NaSi [C2/c] was studied in DFT (r2SCAN), where its average Bader charge of Na equals 0.82 e and its average Bader charge of Si equals -0.82 e. Cu8Ga3 [C2/m] was studied in DFT (r2SCAN), where its average Bader charge of Cu equals -0.09 e and its average Bader charge of Ga equals 0.23 e. Within r²SCAN+rVV10, Rb4As2Se5 [Cm] is found to have an average Bader charge of Rb of 0.81 e, an average Bader charge of As of 0.46 e and an average Bader charge of Se of -0.83 e. Ce4N2Te2S [C2/m] was studied in DFT (r2SCAN), where its average Bader charge of Ce equals 1.78 e, its average Bader charge of N equals -1.63 e, its average Bader charge of Te equals -1.25 e and its average Bader charge of S equals -1.37 e. Within DFT (r2SCAN), beta-YbAlB₄ is found to have an average Bader charge of Yb of 1.48 e, an average Bader charge of Al of 2.24 e and an average Bader charge of B of -0.93 e. C13H6Br2ClN2O3Re [P-1] was studied in r²SCAN+rVV10, where its average Bader charge of Re equals 1.55 e, its average Bader charge of C equals 0.36 e, its average Bader charge of O equals -1.21 e, its average Bader charge of N equals -1.32 e, its average Bader charge of H equals 0.12 e and its average Bader charge of Br equals -0.01 e. Within DFT (r2SCAN), Zr₂TaZn [P4/mmm] is found to have an average Bader charge of Zr of 0.96 e, an average Bader charge of Ta of -0.90 e and an average Bader charge of Zn of -1.03 e. Au₂BiSb [Pmmn] was studied in r²SCAN+rVV10, where its average Bader charge of Au equals -0.50 e, its average Bader charge of Bi equals 0.52 e and its average Bader charge of Sb equals 0.48 e. Within DFT (r2SCAN), Sc₂NbRu₃ [Cmmm] is found to have an average Bader charge of Sc of 1.52 e, an average Bader charge of Nb of 1.18 e and an average Bader charge of Ru of -1.40 e. Within DFT (r2SCAN), MnPt9Cu2 [P4/mmm] is found to have an average Bader charge of Mn of 1.14 e, an average Bader charge of Pt of -0.24 e and an average Bader charge of Cu of 0.50 e. Na₄SnTe₄ [P2₁2₁2₁] was studied in r²SCAN+rVV10, where its average Bader charge of Na equals 0.85 e, its average Bader charge of Sn equals 0.82 e and its average Bader charge of Te equals -1.05 e. Within r²SCAN+rVV10, C₇H₇Cl₂NO₂S [P1̄] is found to have an average Bader charge of C of 0.06 e, an average Bader charge of H of 0.16 e, an average Bader charge of O of -1.39 e, an average Bader charge of N of -1.44 e, an average Bader charge of S of 3.14 e and an average Bader charge of Cl of -0.24 e.